Calculated properties

SiO2/Al0.25Ga0.75N (polar faces), Ga atom (bonded to 3 N at 2.17 to 2.27 Å; 0.0 Å from the defect's centre; 0.2 Å into the Al0.25Ga0.75N from the interface at the metal face (0001) of Al0.25Ga0.75N) at a Ga dangling bond (backed by three N) (charge -1; 0.2 Å into the Al0.25Ga0.75N from the interface at the metal face (0001) of Al0.25Ga0.75N) in a stack by PBEsol ΔSCF on HSE06 geometries (remark: atoms' shifts narrowly missed their lab check; one small model of the interface) -> Ga 2p core-level shift relative to the same atom in the defect-free structure -1.32 eV, initial-state term of ΔEB(Ga 2p) relative to the same atom in the defect-free model -1.04 eV, final-state (screening) contribution to the Ga 2p binding energy shift relative to the same atom in the defect-free structure -0.28 eV
bulk NiO (Fm-3m), etch reaction NiO(s) + 2 HCl(g) + 2 PMe3(g) → NiCl2(PMe3)2(g) + H2O(g) by r2SCAN+rVV10 (remark: another spin state is close in energy) -> overall reaction energy per removed atom -2.27 eV
single tantalum adatom at a close-packed step of V(110) by transition-state theory on RPBE with PBEsol's prefactor (remark: the same calculation in r2SCAN+rVV10 missed its lab check on barriers; the adatom is metastable, as it's lower once it enters or rearranges the surface) -> on-terrace surface-diffusion hopping rate per path at 25 °C 2.7e+08 s⁻¹, on-terrace surface-diffusion hopping rate per path at 100 °C 1.5e+09 s⁻¹, on-terrace surface-diffusion hopping rate per path at 250 °C 1.1e+10 s⁻¹, on-terrace surface-diffusion hopping rate per path at 400 °C 3.2e+10 s⁻¹
amorphous In-Ga-Zn oxide (In:Ga:Zn = 1:1:4), O atom (bonded to 1 Ga and 2 Zn; 3.01 Å from the defect) at an O vacancy holding one H (charge +1; as H on metal; the missing O was bonded to 1 In and 2 Zn; nearest metals Zn at 1.7 Å, Zn at 1.7 Å, Zn at 2.8 Å, In at 3.0 Å and In at 3.3 Å) by DFT (r2SCAN) (remark: not checked against measurements; a learned potential made the glass; includes a lasting rearrangement of the glass; without the cell's charged background, about 0.2 eV higher per unit of positive charge; with the core hole its sign may differ) -> initial-state O 1s core-level shift (CLS) from the mean O binding energy in the defect-free film -0.29 eV, initial-state ΔBE(O 1s) vs. the same atom without the defect -0.01 eV
tantalum mononitride (P-6m2, #187), vacancy-mediated migration of platinum, on N's site, paired with a vacancy of N, rich limits set by the pure elements or spontaneous vacancies, ignoring other compounds by DFT (r2SCAN) (remark: this method missed its lab check; an upper bound; diffusion in real samples may be far faster) -> Ea for diffusion, equilibrium cv, Ta-rich 5.87 eV, Ea for diffusion, equilibrium cv, N-rich 8.52 eV
SnS2 under HfSSe (S-Hf-Se from the bottom), AbC AcB-stacked bilayer, sites lettered from the bottom, anions in capitals, strained to a common lattice by rev-vdW-DF2 with spin-orbit coupling (remark: not checked against measurements) -> valence band maximum at the Γ point with respect to the top-surface vacuum level -5.772 eV, fraction of the VBM state localized on layer 1 from the bottom 0.00 %, fraction of the VBM state localized on layer 2 from the bottom 100 %, CBM energy at the M point referenced to the top-surface vacuum level -5.451 eV, layer 1 character of the conduction-band minimum (bottom layer = 1) 70 %, layer 2 character of the conduction-band minimum (bottom layer = 1) 30 %
monoclinic hafnia (P21/c, #14), Mg_Hf–Cu_i complex, charge 0, spin 1/2, about C1 symmetry, nucleus: O with 1 Cu at 1.90 Å, 2 Hf at 2.08 to 2.16 Å and 1 Mg at 2.27 Å, 1.9 Å from the atom with the most spin by r2SCAN on HSE06 geometries (remark: in a test radical the isotropic part was over 25% off the all-electron value) -> ¹⁷O Fermi contact term -38.2 MHz, ¹⁷O anisotropic hfi parameter (A∥ − a)/2 -18.6 MHz
the aqueous cleavage of the Nb-N bond of NbO(OH)2-NHNbO(OH)2 (a cluster model of the oxidised surface of a nitride of Nb) by water, 3 further explicit waters, in pure water, hydrolysis by LC-ωPBE-D3(BJ)/SMD//B3LYP-D4 (remark: this method missed its lab check; the change with temperature is unreliable; the metal has fewer neighbors than in many solids, so may react far more easily than its film; the metal may hold too few waters; ωB97M-V's barriers on metals are below measured ones; forms with a further bridge, which can be much lower, were left out) -> log10 of the Eyring rate constant per bond (s⁻¹) in pure water at 80 °C 8.3, log10 of the Eyring rate constant per bond (s⁻¹) in pure water at 160 °C 9.3
wurtzite aluminum nitride, Ca_Al–Ti_Al complex, charge +1, spin 1/2, about C1 symmetry, nucleus: N with 4 Al at 1.85 to 1.90 Å, 2.79 Å from the atom with the most spin by hybrid DFT (HSE06) -> isotropic hyperfine parameter A_iso of ¹⁴N 3.37 MHz, dipolar hyperfine coupling T of ¹⁴N (A∥ = A_iso + 2T) 3.05 MHz, ¹⁴N nuclear quadrupole coupling constant 0.09 MHz, N↑ − N↓ in the atom's Voronoi cell 0.052 electrons, local s-channel spin population (PAW-sphere projection) 0.002 electrons, Np↑ − Np↓ in the atom's PAW sphere 0.039 electrons
beta-gallium(III) oxide, vanadium replacing gallium, in its lowest form at each charge by DD-r2SCAN (remark: not checked against measurements) -> lowest eigenvalue of the elastic dipole tensor in charge state +2, with the Fermi level at the VBM (positive for lattice expansion) 1.7 eV, elastic dipole P_mid (intermediate eigenvalue, positive for outward expansion of the crystal), charge +2, EF = VBM 1.8 eV, maximum eigenvalue of the elastic dipole tensor Pij for q = +2 and EF = E_VBM (positive = expansive) 3.7 eV
t-phase Hf0.5Zr0.5O2 (space group P42/nmc) with 6.25 cation% Sn, clamped to the polar phase's (001) plane at -2% biaxial strain, in its own lowest orientation, one quasi-random Hf15Zr15Sn2O64 cell by HSE06 on r2SCAN+rVV10 geometries (remark: the same calculation in r2SCAN+rVV10 missed its lab check) -> ΔE vs. polar Pca21 film 36.2 meV per formula unit
ferroelectric o-phase (Pca21) Hf0.5Zr0.5O2 (001) layer between two grounded O-terminated RuO2 (100) contacts, 8 cation planes thick, ordered alloy, rutile RuO2 strained to fit the film, abrupt single-domain model, polarization counted from cubic fluorite, with 1/2 O removed and 1/2 N added for each outermost cation at its top interface, polarized toward the top interface, at the interface that the polarization points away from by r2SCAN+rVV10 (remark: not checked against measurements; an electrode reconstructed; the film became distorted at an interface; the film reconstructed here) -> number of contacts per unit area between film O and electrode Ru atoms 7.6 per nm², closest O(film)···Ru(electrode) contact 1.83 Å, average O(film)–Ru(electrode) contact distance 1.93 Å, number of contacts per unit area between film Hf and electrode O atoms 6.3 per nm², closest Hf(film)···O(electrode) contact 2.09 Å, average Hf(film)–O(electrode) contact distance 2.34 Å
bare Ni(111), ordered monolayer of the thiol C11H24S (R-SH → RS* + ½ H2, R = undecyl) by optB88-vdW on rev-vdW-DF2 geometries (remark: not checked against measurements; a small difference, which magnifies errors) -> ΔE per added molecule (3.85 → 4.81 molecules/nm², ΔE < 0 favorable) -3.0 eV, ΔE per added molecule (4.81 → 5.50 molecules/nm², ΔE < 0 favorable) -2.9 eV
4H-silicon carbide (P63mc, #186), P_C–H_i complex, on the quasi-cubic site of C, net spin 0 μB at charge +2 and 1 μB at charge +1, in a metastable form at charge +1 by DD-r2SCAN (remark: one charge is never the lowest (negative U); it has rearranged away from the named sites; the pair isn't bound at some charges) -> (2+/1+) defect level above the top of the valence band 2.79 eV, (2+/1+) defect level below the bottom of the conduction band 0.71 eV
W diffusion along the Σ3 (110) twist grain boundary in bcc Mo by DFT (r2SCAN) (remark: this method missed its lab check) -> activation energy for migration of the W–vacancy pair on Mo sites along [1-12] 1.41 eV, activation energy for migration of the W–vacancy pair on Mo sites along [1-1-1] 1.19 eV
niobium diboride (P6/mmm, #191), vacancy-mediated migration of zinc, on Nb's site, paired with a vacancy of Nb by DFT (r2SCAN) (remark: not checked against measurements; the ideal crystal is unstable in this method) -> impurity–vacancy binding energy (positive if attractive) 0.08 eV
individual tungsten adatom on a two-monolayer pseudomorphic ruthenium film on Pt(111) by r2SCAN+rVV10 (remark: the added element's arrangement is assumed) -> nearest-neighbor Ru distance at the saddle point of the minimum-barrier hop 2.30 Å, vertical distance above the clean surface's outermost atom at the saddle of the minimum-barrier hop 1.55 Å, Bader charge at the transition state of the lowest-barrier hop 0.51 e, magnitude of the Hirshfeld atomic spin population N↑ − N↓ of the adatom at the easiest hop's saddle point 0.00 μ_B
monoclinic ZrO2 (P21/c), N on O's site next to Ta on Zr's site, charge -1, spin 1/2, on the O site with 4 Zr at a mean 2.21 Å, about C1 symmetry, nucleus: Ta with 6 O at 2.06 to 2.26 Å and 1 N at 2.11 Å, part of the defect and with the most spin by PBEsol on HSE06 geometries -> N↑ − N↓ in the atom's Voronoi cell 0.410 electrons
tungsten semicarbide (P-31m, #162), Na_i by optB86b-vdW on r2SCAN geometries (remark: not checked against measurements) -> heat of solution of Na from bulk sodium 6.16 eV
reaction Si2Cl6* → 2 SiCl3* on Co/Si-terminated CoSi(100) precovered with 20.5 Co per nm², 1.17 nm² cell by RPBE//rev-vdW-DF2 (remark: the path may rise further; only an estimate, as no saddle converged; further bonds break past the saddle) -> energy of the activated complex relative to the reactant in the gas phase 0.95 eV
bare Si(100)-p(2×2) surface with asymmetric dimers, one impact of a neutral 25 eV Cl atom, incident along the normal, on a line that passes 1.79 Å from Si at the top and 0.84 Å from Si 1.4 Å below the top, slab at 0 K, depths below the host's highest atom, negative above it by r2SCAN molecular dynamics (remark: one trajectory, not a mean) -> potential energy gained by the system at time 0.8 fs -0.78 eV, potential energy gained by the system at time 6.1 fs -1.28 eV, potential energy gained by the system at time 11.3 fs -2.05 eV, potential energy gained by the system at time 16.5 fs -2.61 eV, potential energy gained by the system at time 21.6 fs -0.94 eV, potential energy gained by the system at time 27.2 fs 2.47 eV
bare Cu2O(111) surface, C atom (in C2H5; bonded to 3 H and C) of reacted GaEt3 (split into C4H10Ga (on O) and C2H5CuO (with CuO from the slab, with no bond to the surface)), coverage 0.81 per nm² by r2SCAN+rVV10 (remark: another termination may be more stable; the surface is metastable, as it has a lower form; includes a rearrangement of the slab; other products may be lower) -> C-H bond length (min) 1.09 Å, longest C–H bond length 1.10 Å, d(C–C) 1.51 Å, vertical position with respect to the top non-H surface atom prior to adsorption 2.1 Å
Si vacancy defect near the (001) Si/HfO2 interface, 8.5 Å into the Si from interface 2, the lower (001) face of Si against HfO2, at a site bonded to 4 Si by hybrid DFT (HSE06) (remark: one site in one model; this method missed its lab check) -> isotropic hyperfine coupling constant A_iso of the 29Si nucleus with the most spin density, charge state -1 -342.4 MHz
amorphous SiO2 with 4.1 OH per nm², band of the Si-O stretch of OH bonded to Si (mixed with the antisymmetric Si-O stretch of O bonded to two Si; the lower in wavenumber of 2 such; 2 modes per cell) at the reacting site after the step O-H* + O-SiMe2(NMe2)* → (O)2SiMe2* + HNMe2 (earlier: SiMe2(NMe2)2 binds at O-H and loses NMe2 as HNMe2), 1.5 nm² cell by r2SCAN+rVV10 (remark: not checked against measurements; one small patch, and a learned potential made the glass; the product may have lower forms) -> out-of-plane IR intensity per cell 110 km/mol
amorphous In-Ga oxide (In:Ga = 2:1), O atom (bonded to 4 In; 2.41 Å from the defect) at interstitial H (charge +1; as a hydroxyl; nearest metals In at 2.4 Å, In at 2.4 Å, In at 2.7 Å, Ga at 2.7 Å and Ga at 2.9 Å) by DFT (r2SCAN) (remark: not checked against measurements; a learned potential made the glass; without the cell's charged background, about 0.2 eV higher per unit of positive charge; with the core hole its sign may differ) -> initial-state O 1s core-level shift (CLS) from the mean O binding energy in the defect-free film -0.13 eV, initial-state ΔBE(O 1s) vs. the same atom without the defect 0.01 eV
W impurity at the coincidence-matched Ir(111)/Ta(110) (bcc) heterointerface, one solute atom per 0.77 nm², matched at 6:5 surface cells, rotated by 19.5°, Ta strained by 0.8% and -1.3% by DFT (PBEsol) (remark: the same calculation in r2SCAN missed its lab check; an idealized interface, with no sites tried inside the Ta; the conductor would break within itself first) -> Rice-Wang ΔW_sep per solute, solute retained on the cleaved Ta surface (< 0 embrittling) 3.11 eV
adsorbed ScBr3 on Al3Sc(111) (mixed Al/Sc termination, Al precoverage 16.4 nm⁻²), 1.16 nm² cell by RPBE//rev-vdW-DF2 (remark: the same calculation in rev-vdW-DF2 missed its lab check on clean surfaces; the surface itself rearranges) -> adsorption energy, with more negative values meaning stronger binding -1.84 eV, shift in adsorption energy vs. the clean surface (positive if weaker) 0.13 eV
bimolecular oxidative-addition reaction between RhCl3(g) and CH3CH2I(g) producing Rh(C2H5)Cl3I(g) by transition-state theory with Eckart tunneling on CCSD(T)//ωB97X-D3(BJ) (remark: the same calculation in ωB97M-V missed its lab check on rates; a ground state's spin is unsure; needs a change of spin, so may be far slower; another path, which needs no crossing of spins, may set the rate; may be far slower at low pressure; backside and radical paths weren't searched; its basis overbinds saddles with such heavy atoms, so the barrier is probably too low) -> log₁₀ k∞ at 100 °C (triplet PES, k∞ in cm³ molec⁻¹ s⁻¹) -17.5, log₁₀ k∞ at 200 °C (triplet PES, k∞ in cm³ molec⁻¹ s⁻¹) -16.8, log₁₀ k∞ at 300 °C (triplet PES, k∞ in cm³ molec⁻¹ s⁻¹) -16.3, log₁₀ k∞ at 400 °C (triplet PES, k∞ in cm³ molec⁻¹ s⁻¹) -15.9
vanadium trialuminide (I4/mmm, #139), D022 structure, in tension along [110], other stresses relaxed by DFT (r2SCAN) (remark: this method missed its lab check) -> ideal strength in tension (first peak of the true stress vs. strain curve) 25.5 GPa, theoretical strength as a fraction of the modulus of elasticity E 0.081
ZnF2(110) facet, ligand transfer F* + BBr3 → Br* + BFBr2, which hands Br to a top Zn atom (originally bonded to 5 F), 1.65 nm² cell by r2SCAN+rVV10 (remark: not checked against measurements; the product has a lower form) -> reaction energy from the strongest-bound state located to the separated products 1.52 eV
a Ge dangling bond (backed by two Ge and one O) near the interface of SiO2 on Ge(001), 0.6 Å into the Ge from interface 1, total charge 0, reaction: Ge• + HCl → Ge-Cl + H by hybrid DFT (HSE06) (remark: one path at one site in one model; a route with other bond changes is lower; the released atom ends up bonded, not free; an end point may not be fully relaxed; may include a change elsewhere in the stack; more than one step, with one saddle converged; not checked against measurements) -> apparent reaction barrier measured from the isolated neutral dangling bond and gaseous HCl 2.04 eV
ruthenium metal (Fm-3m, #225), in shear on (111) along [-1-12], other stresses relaxed by DFT (PBEsol) (remark: past the first instability in r2SCAN) -> shear stress based on instantaneous area at a shear strain γ of 28% 32.2 GPa